First-principles data

The reaction MoOF4 → MoOF3* + F* at a full inhibitor layer of bis(dimethylamino)dimethylsilane (bound by SiMe2(NMe2)2 + H* → SiC4H12N* + C2H7N; 2.1 per nm²) on amorphous SiO2 with 4.1 OH per nm² (1.45 nm² cell, gas at 10 Pa) was studied in transition-state theory on optB88-vdW//r2SCAN+rVV10 (remark: not checked against measurements; a product has no bond to the surface, and might desorb; from a constrained structure, not a true saddle; one patch of a glass that a learned potential made; the product can fall back, so it assumes a further step that takes 1 s; the slab has a lower form; with estimated vibrations), where its log10 of the net rate per site in s⁻¹, ignoring competing reactions (250 °C) equals -6.9, its log10 of the net rate per site in s⁻¹, ignoring competing reactions (400 °C) equals -8.0 and its log10 of the net rate per site in s⁻¹, ignoring competing reactions (550 °C) equals -9.0.